Relaxed structures from a DFT study of Mg at the Σ5 (310)[001] symmetric tilt grain boundary in fcc Ir

They can include metastable forms and reference structures, such as a clean host or a free molecule. Learned potentials proposed many of the starting structures, and made any amorphous part.

A periodic cell (Ir175Mg), relaxed in r2SCAN with the first 24 atoms held:
176
Lattice="7.69 6.0794 0 -7.69 6.0794 0 0 0 27.5599" pbc="T T T"
Ir -0.961 2.527 0.591
Ir 2.884 2.526 0.591
Ir -0.961 8.606 0.591
Ir 2.884 8.606 0.591
Ir -6.729 6.672 1.089
Ir -2.884 6.672 1.089
Ir 0.961 6.672 1.089
Ir 4.806 6.672 1.089
Ir -4.806 4.866 1.811
Ir -0.961 4.866 1.811
Ir 2.884 4.866 1.811
Ir -0.961 10.945 1.811
Ir -0.961 1.826 25.749
Ir -4.806 7.905 25.749
Ir -0.961 7.905 25.749
Ir 2.884 7.905 25.749
Ir -2.884 3.633 26.471
Ir 0.961 3.632 26.471
Ir -2.884 9.712 26.471
Ir 0.961 9.712 26.471
Ir -4.806 5.566 26.968
Ir -0.961 5.566 26.968
Ir 2.884 5.566 26.968
Ir 6.729 5.566 26.968
Ir -2.882 3.011 2.316
Ir 0.961 3.01 2.316
Ir -2.883 9.092 2.312
Ir 0.961 9.092 2.312
Ir -0.962 1.212 2.92
Ir -4.805 7.296 2.911
Ir -0.961 7.295 2.912
Ir 2.883 7.295 2.911
Ir -6.728 5.438 3.539
Ir -2.884 5.44 3.54
Ir 0.959 5.44 3.539
Ir 4.803 5.439 3.539
Ir -0.964 3.624 4.186
Ir 2.881 3.623 4.183
Ir -0.963 9.705 4.185
Ir 2.883 9.703 4.183
Ir 0.961 1.809 4.755
Ir -2.882 7.89 4.754
Ir 0.958 7.89 4.754
Ir 4.804 7.889 4.756
Ir -4.805 6.055 5.354
Ir -0.962 6.056 5.356
Ir 2.88 6.055 5.354
Ir 6.728 6.053 5.367
Ir -2.887 4.236 5.975
Ir 0.961 4.236 5.975
Ir 4.804 4.236 5.975
Ir 0.959 10.316 5.974
Ir -0.963 2.391 6.6
Ir 2.889 2.395 6.597
Ir -0.963 8.469 6.606
Ir 2.876 8.474 6.597
Ir -6.72 6.679 7.178
Ir -2.884 6.673 7.175
Ir 0.958 6.673 7.175
Ir 4.793 6.678 7.178
Ir -4.813 4.826 7.798
Ir -0.963 4.829 7.799
Ir 2.887 4.826 7.799
Ir -0.962 10.913 7.785
Ir -2.889 3.011 8.408
Ir 0.96 3.01 8.408
Ir -2.877 9.09 8.426
Ir 0.949 9.09 8.427
Ir -0.964 1.179 9.023
Ir -4.809 7.258 9.012
Ir -0.965 7.264 9.045
Ir 2.882 7.258 9.011
Ir -6.742 5.435 9.584
Ir -2.885 5.445 9.587
Ir 0.958 5.445 9.588
Ir 4.815 5.435 9.584
Ir -0.964 3.603 10.222
Ir 2.884 3.623 10.227
Ir 2.879 9.702 10.227
Ir -0.963 9.706 10.279
Ir 0.96 1.761 10.86
Ir -2.874 7.846 10.883
Ir 0.943 7.846 10.884
Ir 4.802 7.841 10.86
Ir -0.965 6.019 11.433
Ir -4.812 6.06 11.436
Ir 2.88 6.06 11.437
Ir 6.724 6.038 11.469
Ir -2.887 4.193 11.942
Ir 0.955 4.192 11.941
Ir 4.768 4.214 11.967
Ir 0.991 10.293 11.968
Ir -0.964 2.406 12.693
Ir 2.896 2.398 12.689
Ir 2.865 8.476 12.689
Mg -0.964 8.412 13.03
Ir -2.931 6.491 13.182
Ir 1.003 6.489 13.182
Ir -6.721 6.558 13.192
Ir 4.792 6.558 13.193
Ir -2.882 3.585 14.364
Ir 0.959 3.585 14.364
Ir -2.969 9.72 14.374
Ir 1.043 9.719 14.375
Ir -4.799 5.53 14.912
Ir -0.964 5.524 14.855
Ir 2.87 5.531 14.913
Ir 6.726 5.516 14.867
Ir 0.958 1.247 15.589
Ir -2.89 7.338 15.556
Ir 0.961 7.337 15.556
Ir 4.802 7.327 15.589
Ir -0.964 9.189 16.033
Ir -0.964 3.097 16.095
Ir 2.86 3.095 16.116
Ir 2.903 9.174 16.116
Ir -2.879 4.899 16.697
Ir 0.95 4.898 16.697
Ir 4.806 4.895 16.711
Ir 0.956 10.975 16.711
Ir -4.805 6.746 17.322
Ir 2.877 6.745 17.322
Ir 6.726 6.739 17.324
Ir -0.964 6.75 17.301
Ir -2.881 2.475 17.971
Ir 0.957 2.474 17.972
Ir -2.877 8.556 17.951
Ir 0.953 8.556 17.951
Ir -4.807 4.285 18.539
Ir -0.963 4.283 18.536
Ir 2.88 4.285 18.539
Ir -0.964 10.366 18.538
Ir -6.729 6.115 19.147
Ir -2.882 6.116 19.134
Ir 0.954 6.116 19.134
Ir 4.802 6.116 19.147
Ir -0.963 7.928 19.75
Ir -0.962 1.846 19.76
Ir -4.802 7.929 19.759
Ir 2.878 7.929 19.758
Ir -2.886 3.686 20.387
Ir 0.96 3.686 20.387
Ir -2.886 9.765 20.382
Ir 0.96 9.765 20.382
Ir -4.804 5.48 20.956
Ir -0.963 5.48 20.954
Ir 2.88 5.48 20.956
Ir 6.728 5.481 20.956
Ir 0.963 1.24 21.584
Ir -2.883 7.318 21.581
Ir 0.958 7.318 21.581
Ir 4.801 7.319 21.584
Ir -0.961 3.051 22.201
Ir 2.885 3.052 22.203
Ir -0.961 9.13 22.199
Ir 2.883 9.132 22.203
Ir -2.883 4.88 22.805
Ir 0.96 4.88 22.805
Ir 4.805 4.879 22.804
Ir 0.962 10.959 22.804
Ir -4.806 6.69 23.373
Ir -0.963 6.69 23.372
Ir 2.881 6.69 23.373
Ir 6.727 6.688 23.369
Ir -2.884 2.42 24.021
Ir 0.961 2.42 24.021
Ir -2.884 8.5 24.021
Ir 0.96 8.499 24.021
Ir -4.805 4.269 24.645
Ir -0.96 4.269 24.647
Ir 2.885 4.269 24.646
Ir -0.96 10.348 24.645
Ir -6.728 6.062 25.244
Ir -2.883 6.062 25.245
Ir 0.962 6.063 25.245
Ir 4.808 6.062 25.244

A periodic cell (Ir175Mg), relaxed in r2SCAN with the first 24 atoms held:
176
Lattice="7.69 6.0794 0 -7.69 6.0794 0 0 0 27.5599" pbc="T T T"
Ir -0.961 2.527 0.591
Ir 2.884 2.526 0.591
Ir -0.961 8.606 0.591
Ir 2.884 8.606 0.591
Ir -6.729 6.672 1.089
Ir -2.884 6.672 1.089
Ir 0.961 6.672 1.089
Ir 4.806 6.672 1.089
Ir -4.806 4.866 1.811
Ir -0.961 4.866 1.811
Ir 2.884 4.866 1.811
Ir -0.961 10.945 1.811
Ir -0.961 1.826 25.749
Ir -4.806 7.905 25.749
Ir -0.961 7.905 25.749
Ir 2.884 7.905 25.749
Ir -2.884 3.633 26.471
Ir 0.961 3.632 26.471
Ir -2.884 9.712 26.471
Ir 0.961 9.712 26.471
Ir -4.806 5.566 26.968
Ir -0.961 5.566 26.968
Ir 2.884 5.566 26.968
Ir 6.729 5.566 26.968
Ir -2.883 3.021 2.316
Ir 0.961 3.019 2.313
Ir -2.883 9.1 2.316
Ir 0.962 9.099 2.313
Ir -0.963 1.225 2.912
Ir -4.807 7.307 2.914
Ir -0.961 7.306 2.914
Ir 2.885 7.304 2.912
Ir -6.73 5.454 3.539
Ir -2.885 5.453 3.54
Ir 0.959 5.454 3.539
Ir 4.805 5.453 3.547
Ir -0.964 3.643 4.186
Ir 2.881 3.643 4.185
Ir -0.963 9.723 4.186
Ir 2.883 9.722 4.186
Ir 0.961 1.833 4.753
Ir -2.885 7.909 4.758
Ir 0.959 7.912 4.752
Ir 4.805 7.911 4.755
Ir -4.807 6.08 5.36
Ir -0.962 6.08 5.36
Ir 2.876 6.083 5.361
Ir 6.734 6.083 5.36
Ir -2.885 4.267 5.981
Ir 0.962 4.261 5.977
Ir 4.804 4.274 5.97
Ir 0.957 10.339 5.978
Ir -0.962 2.426 6.602
Ir 2.883 2.426 6.607
Ir -0.963 8.505 6.607
Ir 2.881 8.506 6.602
Ir -6.738 6.707 7.164
Ir -2.886 6.714 7.189
Ir 0.968 6.707 7.164
Ir 4.804 6.716 7.182
Ir -4.806 4.869 7.803
Ir -0.965 4.869 7.803
Ir 2.88 4.867 7.805
Ir -0.961 10.947 7.805
Ir -2.886 3.044 8.417
Ir 0.958 3.059 8.422
Ir -2.886 9.139 8.399
Ir 0.958 9.139 8.423
Ir -0.959 1.221 9.025
Ir -4.822 7.295 9.017
Ir -0.95 7.295 9.018
Ir 2.875 7.301 9.025
Ir -6.722 5.498 9.59
Ir -2.887 5.486 9.596
Ir 0.95 5.497 9.589
Ir 4.804 5.477 9.597
Ir -0.961 3.683 10.241
Ir 2.886 3.68 10.244
Ir -0.968 9.759 10.244
Ir 2.878 9.762 10.241
Mg -2.886 7.917 10.839
Ir 0.981 1.825 10.866
Ir 0.935 7.904 10.867
Ir 4.802 7.908 10.864
Ir -4.804 6.11 11.486
Ir -0.972 6.11 11.486
Ir 2.878 6.117 11.46
Ir 6.727 6.115 11.46
Ir -2.888 4.275 11.967
Ir 0.966 4.266 11.979
Ir 4.802 4.28 11.979
Ir 0.948 10.344 11.979
Ir -0.965 2.46 12.681
Ir 2.88 2.463 12.701
Ir -0.964 8.543 12.703
Ir 2.88 8.54 12.682
Ir -6.742 6.601 13.193
Ir -2.888 6.596 13.193
Ir 0.969 6.6 13.193
Ir 4.803 6.606 13.191
Ir -2.884 3.535 14.368
Ir 0.957 3.537 14.372
Ir -2.885 9.61 14.37
Ir 0.961 9.616 14.373
Ir -4.823 5.459 14.866
Ir -0.951 5.46 14.865
Ir 2.884 5.468 14.861
Ir 6.723 5.467 14.861
Ir 0.955 1.196 15.595
Ir -2.888 7.268 15.596
Ir 0.959 7.276 15.596
Ir 4.802 7.276 15.594
Ir -0.966 3.044 16.096
Ir 2.88 3.04 16.095
Ir -0.964 9.12 16.095
Ir 2.882 9.123 16.096
Ir -2.887 4.839 16.689
Ir 0.962 4.838 16.696
Ir 4.803 4.837 16.688
Ir 0.954 10.918 16.697
Ir -4.809 6.69 17.319
Ir -0.964 6.69 17.32
Ir 2.882 6.692 17.321
Ir 6.725 6.693 17.321
Ir -2.885 2.426 17.969
Ir 0.96 2.424 17.969
Ir -2.885 8.505 17.967
Ir 0.961 8.504 17.97
Ir -4.809 4.239 18.535
Ir -0.964 4.239 18.536
Ir 2.881 4.238 18.534
Ir -0.963 10.317 18.534
Ir -6.732 6.069 19.139
Ir -2.887 6.069 19.139
Ir 0.959 6.069 19.139
Ir 4.803 6.068 19.138
Ir -0.963 1.805 19.758
Ir -4.808 7.885 19.757
Ir -0.962 7.885 19.757
Ir 2.883 7.885 19.758
Ir -2.886 3.649 20.384
Ir 0.959 3.649 20.384
Ir -2.886 9.727 20.383
Ir 0.96 9.729 20.384
Ir -4.807 5.445 20.956
Ir -0.962 5.445 20.956
Ir 2.883 5.444 20.956
Ir 6.727 5.444 20.956
Ir 0.959 1.208 21.583
Ir -2.886 7.288 21.582
Ir 0.959 7.288 21.583
Ir 4.804 7.288 21.582
Ir -0.961 3.025 22.201
Ir 2.884 3.025 22.201
Ir -0.961 9.104 22.201
Ir 2.884 9.104 22.201
Ir -2.884 4.857 22.804
Ir 0.961 4.857 22.805
Ir 4.806 4.856 22.803
Ir 0.961 10.936 22.805
Ir -4.808 6.671 23.373
Ir -0.963 6.67 23.373
Ir 2.882 6.67 23.372
Ir 6.726 6.67 23.372
Ir -2.884 2.404 24.019
Ir 0.961 2.404 24.02
Ir -2.884 8.484 24.019
Ir 0.961 8.483 24.02
Ir -4.805 4.258 24.646
Ir -0.961 4.258 24.646
Ir 2.885 4.258 24.646
Ir -0.961 10.338 24.645
Ir -6.728 6.054 25.245
Ir -2.883 6.053 25.244
Ir 0.962 6.054 25.244
Ir 4.807 6.053 25.245

A periodic cell (Ir175Mg), relaxed in r2SCAN with the first 24 atoms held:
176
Lattice="7.69 6.0794 0 -7.69 6.0794 0 0 0 27.5599" pbc="T T T"
Ir -0.961 2.527 0.591
Ir 2.884 2.526 0.591
Ir -0.961 8.606 0.591
Ir 2.884 8.606 0.591
Ir -6.729 6.672 1.089
Ir -2.884 6.672 1.089
Ir 0.961 6.672 1.089
Ir 4.806 6.672 1.089
Ir -4.806 4.866 1.811
Ir -0.961 4.866 1.811
Ir 2.884 4.866 1.811
Ir -0.961 10.945 1.811
Ir -0.961 1.826 25.749
Ir -4.806 7.905 25.749
Ir -0.961 7.905 25.749
Ir 2.884 7.905 25.749
Ir -2.884 3.633 26.471
Ir 0.961 3.632 26.471
Ir -2.884 9.712 26.471
Ir 0.961 9.712 26.471
Ir -4.806 5.566 26.968
Ir -0.961 5.566 26.968
Ir 2.884 5.566 26.968
Ir 6.729 5.566 26.968
Ir -2.882 3.018 2.315
Ir 0.961 3.018 2.314
Ir -2.885 9.096 2.313
Ir 0.964 9.095 2.313
Ir -0.962 1.223 2.914
Ir -4.807 7.301 2.912
Ir -0.961 7.302 2.913
Ir 2.884 7.301 2.912
Ir -6.731 5.449 3.538
Ir -2.886 5.45 3.54
Ir 0.96 5.449 3.54
Ir 4.805 5.449 3.539
Ir -0.964 3.636 4.187
Ir 2.88 3.635 4.184
Ir -0.963 9.712 4.192
Ir 2.883 9.715 4.185
Ir 0.961 1.823 4.756
Ir -2.887 7.903 4.753
Ir 0.961 7.903 4.753
Ir 4.804 7.904 4.755
Ir -4.806 6.073 5.356
Ir -0.962 6.071 5.359
Ir 2.881 6.072 5.355
Ir 6.727 6.072 5.354
Ir -2.883 4.255 5.979
Ir 0.957 4.255 5.979
Ir 4.797 4.258 5.981
Ir 0.966 10.338 5.981
Ir -0.963 2.414 6.605
Ir 2.884 2.413 6.605
Ir -0.964 8.501 6.582
Ir 2.88 8.492 6.605
Ir -6.73 6.696 7.171
Ir -2.883 6.698 7.181
Ir 0.955 6.698 7.181
Ir 4.801 6.697 7.171
Ir -4.811 4.856 7.792
Ir -0.963 4.859 7.819
Ir 2.885 4.856 7.793
Ir -0.964 10.937 7.805
Ir -2.882 3.04 8.42
Ir 0.954 3.04 8.42
Ir -2.879 9.113 8.416
Ir 0.95 9.113 8.416
Ir -0.964 1.197 9.018
Ir -4.809 7.29 9.022
Ir -0.964 7.284 9.025
Ir 2.88 7.291 9.022
Ir -6.733 5.467 9.585
Ir -2.887 5.47 9.592
Ir 0.96 5.47 9.591
Ir 4.805 5.468 9.585
Ir 2.878 3.667 10.225
Ir 2.883 9.746 10.224
Ir -0.965 3.651 10.254
Ir -0.965 9.714 10.255
Ir 0.959 1.813 10.861
Ir -2.881 7.889 10.866
Ir 0.95 7.888 10.867
Ir 4.8 7.893 10.861
Ir -4.8 6.099 11.456
Ir 2.868 6.099 11.456
Ir 6.724 6.1 11.457
Mg -0.965 6.06 11.584
Ir -2.945 4.244 11.972
Ir 1.012 4.245 11.972
Ir 4.799 4.249 11.967
Ir 0.959 10.328 11.967
Ir 2.893 2.433 12.686
Ir -0.966 2.464 12.673
Ir 2.868 8.512 12.686
Ir -0.967 8.59 12.722
Ir -6.73 6.588 13.184
Ir -2.946 6.6 13.198
Ir 1.016 6.6 13.199
Ir 4.8 6.587 13.184
Ir -2.889 3.56 14.374
Ir 0.964 3.561 14.374
Ir -2.896 9.63 14.373
Ir 0.971 9.628 14.373
Ir -0.963 5.495 14.848
Ir -4.821 5.469 14.886
Ir 2.893 5.469 14.885
Ir 6.726 5.49 14.868
Ir 0.959 1.214 15.587
Ir -2.879 7.287 15.597
Ir 0.949 7.287 15.598
Ir 4.802 7.294 15.587
Ir -0.964 3.067 16.093
Ir 2.879 3.058 16.099
Ir -0.965 9.138 16.088
Ir 2.882 9.137 16.099
Ir -2.885 4.857 16.697
Ir 0.956 4.857 16.698
Ir 4.807 4.855 16.698
Ir 0.953 10.935 16.697
Ir -4.809 6.709 17.321
Ir -0.964 6.706 17.323
Ir 2.882 6.709 17.321
Ir 6.726 6.711 17.318
Ir -2.882 2.441 17.967
Ir 0.959 2.441 17.967
Ir -2.885 8.523 17.97
Ir 0.961 8.523 17.97
Ir -4.809 4.254 18.537
Ir -0.963 4.254 18.537
Ir 2.882 4.254 18.537
Ir -0.964 10.333 18.534
Ir -6.732 6.085 19.14
Ir -2.888 6.085 19.141
Ir 0.96 6.085 19.141
Ir 4.804 6.085 19.14
Ir -0.962 1.821 19.758
Ir -4.808 7.9 19.759
Ir -0.962 7.899 19.759
Ir 2.884 7.9 19.759
Ir -2.886 3.662 20.385
Ir 0.96 3.662 20.385
Ir -2.887 9.741 20.384
Ir 0.96 9.742 20.384
Ir -4.808 5.458 20.957
Ir -0.962 5.458 20.956
Ir 2.884 5.457 20.957
Ir 6.728 5.457 20.956
Ir 0.959 1.22 21.583
Ir -2.885 7.299 21.583
Ir 0.96 7.299 21.584
Ir 4.805 7.3 21.583
Ir -0.961 3.035 22.201
Ir 2.883 3.035 22.203
Ir -0.961 9.114 22.201
Ir 2.884 9.114 22.203
Ir -2.884 4.865 22.805
Ir 0.961 4.865 22.805
Ir 4.806 4.865 22.804
Ir 0.961 10.944 22.805
Ir -4.808 6.678 23.373
Ir -0.963 6.677 23.373
Ir 2.882 6.678 23.373
Ir 6.727 6.677 23.372
Ir -2.884 2.41 24.021
Ir 0.96 2.41 24.02
Ir -2.884 8.489 24.021
Ir 0.961 8.489 24.021
Ir -4.806 4.262 24.646
Ir -0.96 4.262 24.646
Ir 2.885 4.262 24.646
Ir -0.96 10.341 24.645
Ir -6.728 6.057 25.245
Ir -2.883 6.056 25.245
Ir 0.962 6.056 25.245
Ir 4.807 6.056 25.244

A periodic cell (Ir175Mg), relaxed in r2SCAN with the first 24 atoms held:
176
Lattice="7.69 6.0794 0 -7.69 6.0794 0 0 0 27.5599" pbc="T T T"
Ir -0.961 2.527 0.591
Ir 2.884 2.526 0.591
Ir -0.961 8.606 0.591
Ir 2.884 8.606 0.591
Ir -6.729 6.672 1.089
Ir -2.884 6.672 1.089
Ir 0.961 6.672 1.089
Ir 4.806 6.672 1.089
Ir -4.806 4.866 1.811
Ir -0.961 4.866 1.811
Ir 2.884 4.866 1.811
Ir -0.961 10.945 1.811
Ir -0.961 1.826 25.749
Ir -4.806 7.905 25.749
Ir -0.961 7.905 25.749
Ir 2.884 7.905 25.749
Ir -2.884 3.633 26.471
Ir 0.961 3.632 26.471
Ir -2.884 9.712 26.471
Ir 0.961 9.712 26.471
Ir -4.806 5.566 26.968
Ir -0.961 5.566 26.968
Ir 2.884 5.566 26.968
Ir 6.729 5.566 26.968
Ir -2.882 3.016 2.316
Ir 0.961 3.016 2.316
Ir -2.883 9.097 2.315
Ir 0.962 9.097 2.314
Ir -0.961 1.218 2.921
Ir -4.805 7.301 2.913
Ir -0.961 7.3 2.914
Ir 2.882 7.301 2.912
Ir -6.73 5.449 3.539
Ir -2.886 5.448 3.54
Ir 0.96 5.448 3.54
Ir 4.804 5.449 3.539
Ir -0.963 3.636 4.185
Ir 2.882 3.636 4.184
Ir -0.963 9.713 4.188
Ir 2.881 9.716 4.183
Ir 0.969 1.826 4.763
Ir -2.883 7.902 4.759
Ir 0.959 7.902 4.758
Ir 4.796 7.905 4.763
Ir 6.728 6.078 5.344
Ir -4.808 6.066 5.36
Ir -0.962 6.071 5.361
Ir 2.884 6.067 5.36
Ir -2.885 4.253 5.974
Ir 0.96 4.253 5.975
Ir 4.807 4.254 5.981
Ir 0.957 10.333 5.982
Ir -0.963 2.411 6.605
Ir 2.878 2.412 6.595
Ir -0.963 8.499 6.62
Ir 2.887 8.49 6.595
Ir -6.73 6.691 7.175
Ir -2.882 6.696 7.177
Ir 0.955 6.696 7.177
Ir 4.804 6.691 7.176
Ir -0.963 4.84 7.798
Ir -4.809 4.858 7.805
Ir 2.883 4.858 7.805
Ir -0.963 10.94 7.791
Ir -2.89 3.034 8.42
Ir 0.961 3.033 8.42
Ir -2.899 9.109 8.416
Ir 0.972 9.109 8.415
Ir -0.965 1.184 9.028
Ir -4.796 7.293 9.021
Ir -0.964 7.28 9.025
Ir 2.868 7.292 9.021
Ir -6.737 5.473 9.59
Ir -2.885 5.473 9.592
Ir 0.959 5.472 9.592
Ir 4.812 5.472 9.59
Ir -0.964 3.656 10.238
Ir 2.904 3.659 10.238
Ir 2.858 9.739 10.238
Mg -0.965 9.713 10.305
Ir 0.961 1.802 10.863
Ir -2.889 7.885 10.883
Ir 0.959 7.885 10.883
Ir 4.801 7.882 10.864
Ir -4.824 6.081 11.468
Ir -0.965 6.116 11.464
Ir 2.893 6.081 11.467
Ir 6.725 6.135 11.465
Ir -2.893 4.239 11.96
Ir 0.96 4.239 11.96
Ir 4.754 4.251 11.982
Ir 1.004 10.329 11.982
Ir -0.964 2.448 12.704
Ir 2.877 2.427 12.695
Ir 2.884 8.505 12.695
Ir -0.964 8.459 12.76
Ir -6.737 6.584 13.19
Ir -2.904 6.561 13.193
Ir 0.975 6.562 13.193
Ir 4.809 6.584 13.19
Ir -2.882 3.558 14.37
Ir 0.958 3.558 14.37
Ir -2.882 9.633 14.373
Ir 0.958 9.634 14.373
Ir -4.812 5.486 14.876
Ir -0.963 5.482 14.874
Ir 2.884 5.485 14.876
Ir 6.727 5.481 14.868
Ir 0.956 1.215 15.589
Ir -2.888 7.293 15.588
Ir 0.959 7.293 15.587
Ir 4.805 7.295 15.589
Ir -0.964 3.064 16.097
Ir 2.88 3.063 16.092
Ir -0.964 9.139 16.091
Ir 2.882 9.143 16.092
Ir -2.888 4.857 16.696
Ir 0.959 4.857 16.697
Ir 4.805 4.857 16.695
Ir 0.956 10.937 16.695
Ir -4.808 6.71 17.32
Ir -0.963 6.71 17.318
Ir 2.882 6.71 17.32
Ir 6.726 6.709 17.319
Ir -2.884 2.442 17.967
Ir 0.961 2.442 17.967
Ir -2.885 8.522 17.967
Ir 0.961 8.522 17.967
Ir -4.808 4.254 18.535
Ir -0.964 4.255 18.536
Ir 2.882 4.254 18.535
Ir -0.963 10.332 18.535
Ir -6.731 6.085 19.139
Ir -2.886 6.085 19.139
Ir 0.959 6.085 19.139
Ir 4.804 6.085 19.139
Ir -0.962 1.82 19.757
Ir -4.807 7.9 19.757
Ir -0.962 7.9 19.757
Ir 2.883 7.9 19.757
Ir -2.885 3.662 20.385
Ir 0.96 3.662 20.384
Ir -2.885 9.742 20.384
Ir 0.96 9.742 20.384
Ir -4.807 5.457 20.955
Ir -0.962 5.457 20.955
Ir 2.883 5.457 20.955
Ir 6.728 5.457 20.956
Ir 0.96 1.22 21.582
Ir -2.885 7.299 21.582
Ir 0.96 7.299 21.582
Ir 4.805 7.299 21.582
Ir -0.961 3.034 22.201
Ir 2.884 3.034 22.201
Ir -0.961 9.114 22.201
Ir 2.884 9.114 22.201
Ir -2.884 4.865 22.804
Ir 0.961 4.865 22.805
Ir 4.806 4.865 22.804
Ir 0.961 10.944 22.804
Ir -4.808 6.678 23.372
Ir -0.963 6.677 23.372
Ir 2.882 6.678 23.372
Ir 6.727 6.677 23.372
Ir -2.884 2.41 24.02
Ir 0.961 2.41 24.02
Ir -2.884 8.489 24.02
Ir 0.961 8.489 24.02
Ir -4.806 4.262 24.646
Ir -0.96 4.262 24.645
Ir 2.885 4.262 24.645
Ir -0.96 10.341 24.646
Ir -6.728 6.057 25.245
Ir -2.883 6.057 25.245
Ir 0.962 6.056 25.245
Ir 4.807 6.057 25.245

A periodic cell (Ir175Mg), relaxed in r2SCAN with the first 24 atoms held:
176
Lattice="7.69 6.0794 0 -7.69 6.0794 0 0 0 27.5599" pbc="T T T"
Ir -0.961 2.527 0.591
Ir 2.884 2.526 0.591
Ir -0.961 8.606 0.591
Ir 2.884 8.606 0.591
Ir -6.729 6.672 1.089
Ir -2.884 6.672 1.089
Ir 0.961 6.672 1.089
Ir 4.806 6.672 1.089
Ir -4.806 4.866 1.811
Ir -0.961 4.866 1.811
Ir 2.884 4.866 1.811
Ir -0.961 10.945 1.811
Ir -0.961 1.826 25.749
Ir -4.806 7.905 25.749
Ir -0.961 7.905 25.749
Ir 2.884 7.905 25.749
Ir -2.884 3.633 26.471
Ir 0.961 3.632 26.471
Ir -2.884 9.712 26.471
Ir 0.961 9.712 26.471
Ir -4.806 5.566 26.968
Ir -0.961 5.566 26.968
Ir 2.884 5.566 26.968
Ir 6.729 5.566 26.968
Ir -2.883 3.016 2.317
Ir 0.962 3.02 2.316
Ir -2.883 9.097 2.315
Ir 0.962 9.099 2.315
Ir -0.957 1.223 2.911
Ir -4.806 7.303 2.914
Ir -0.961 7.303 2.914
Ir 2.88 7.303 2.912
Ir -6.731 5.45 3.541
Ir -2.886 5.452 3.54
Ir 0.96 5.45 3.54
Ir 4.805 5.452 3.542
Ir -0.966 3.638 4.185
Ir 2.881 3.64 4.189
Ir -0.963 9.72 4.189
Ir 2.884 9.718 4.186
Ir 0.961 1.827 4.756
Ir -2.884 7.907 4.758
Ir 0.959 7.905 4.755
Ir 4.805 7.905 4.768
Ir -4.807 6.076 5.357
Ir -0.962 6.076 5.358
Ir 2.885 6.075 5.36
Ir 6.725 6.076 5.36
Ir -2.885 4.261 5.975
Ir 0.959 4.263 5.976
Ir 4.805 4.254 5.98
Ir 0.96 10.342 5.976
Ir -0.954 2.424 6.61
Ir 2.882 2.42 6.607
Ir -0.962 8.499 6.607
Ir 2.873 8.503 6.611
Ir -6.732 6.697 7.176
Ir -2.886 6.707 7.178
Ir 0.961 6.697 7.176
Ir 4.805 6.706 7.168
Ir -4.808 4.866 7.8
Ir -0.963 4.865 7.799
Ir 2.885 4.859 7.81
Ir -0.966 10.936 7.81
Ir 0.945 3.042 8.405
Ir -2.887 3.058 8.426
Ir -2.886 9.133 8.447
Ir 0.973 9.122 8.405
Ir -0.965 1.213 9.022
Ir -4.804 7.298 9.026
Ir -0.969 7.297 9.026
Ir 2.882 7.293 9.023
Ir -6.737 5.487 9.597
Ir -2.886 5.477 9.594
Ir 0.965 5.487 9.597
Ir 4.804 5.481 9.576
Ir -0.957 3.666 10.24
Ir 2.875 9.746 10.24
Ir 2.871 3.661 10.252
Ir -0.953 9.74 10.251
Ir 0.981 1.831 10.867
Ir -2.887 7.878 10.859
Ir 0.935 7.91 10.867
Ir 4.802 7.881 10.874
Ir 2.864 6.143 11.444
Ir 6.74 6.143 11.444
Ir -4.817 6.098 11.467
Ir -0.959 6.098 11.468
Ir -2.888 4.251 11.967
Ir 0.983 4.256 11.969
Mg 4.804 4.277 11.991
Ir 0.931 10.336 11.97
Ir 2.869 2.399 12.719
Ir -0.956 2.459 12.69
Ir -0.952 8.477 12.72
Ir 2.873 8.539 12.691
Ir -6.739 6.588 13.194
Ir -2.888 6.589 13.188
Ir 0.966 6.587 13.194
Ir 4.803 6.596 13.177
Ir -2.885 3.547 14.371
Ir 0.952 3.549 14.372
Ir -2.886 9.611 14.377
Ir 0.969 9.629 14.373
Ir 2.89 5.467 14.846
Ir 6.717 5.467 14.845
Ir -4.806 5.474 14.869
Ir -0.968 5.475 14.869
Ir 0.953 1.204 15.591
Ir -2.887 7.279 15.595
Ir 0.962 7.283 15.591
Ir 4.802 7.282 15.592
Ir -0.966 3.052 16.095
Ir 2.873 3.051 16.088
Ir -0.957 9.131 16.087
Ir 2.883 9.131 16.095
Ir -2.887 4.845 16.696
Ir 4.803 4.846 16.691
Ir 0.96 4.85 16.691
Ir 0.956 10.93 16.691
Ir -4.81 6.701 17.318
Ir -0.962 6.7 17.318
Ir 2.884 6.696 17.315
Ir 6.724 6.697 17.316
Ir -2.885 2.433 17.969
Ir 0.959 2.433 17.967
Ir -2.884 8.514 17.963
Ir 0.962 8.512 17.966
Ir -4.809 4.246 18.535
Ir -0.963 4.246 18.535
Ir 2.88 4.245 18.532
Ir -0.962 10.324 18.532
Ir -6.732 6.076 19.139
Ir -2.887 6.079 19.137
Ir 0.959 6.077 19.138
Ir 4.804 6.076 19.138
Ir -0.962 1.812 19.756
Ir -4.807 7.893 19.756
Ir -0.962 7.893 19.755
Ir 2.883 7.891 19.755
Ir -2.886 3.656 20.382
Ir 0.959 3.656 20.384
Ir -2.885 9.735 20.382
Ir 0.96 9.736 20.384
Ir -4.806 5.452 20.955
Ir -0.963 5.452 20.954
Ir 2.883 5.451 20.955
Ir 6.727 5.451 20.955
Ir 0.961 1.214 21.581
Ir -2.886 7.294 21.582
Ir 0.959 7.294 21.581
Ir 4.804 7.293 21.581
Ir -0.961 3.029 22.199
Ir 2.884 3.03 22.201
Ir -0.961 9.109 22.201
Ir 2.884 9.109 22.199
Ir -2.884 4.86 22.803
Ir 0.961 4.861 22.803
Ir 4.806 4.861 22.803
Ir 0.961 10.94 22.803
Ir -4.808 6.674 23.372
Ir -0.963 6.673 23.372
Ir 2.881 6.674 23.372
Ir 6.727 6.674 23.372
Ir -2.884 2.407 24.019
Ir 0.961 2.407 24.02
Ir -2.884 8.487 24.02
Ir 0.961 8.486 24.02
Ir -4.806 4.26 24.645
Ir -0.96 4.26 24.644
Ir 2.885 4.261 24.645
Ir -0.961 10.34 24.645
Ir -6.728 6.055 25.244
Ir -2.883 6.055 25.244
Ir 0.962 6.055 25.244
Ir 4.807 6.055 25.244
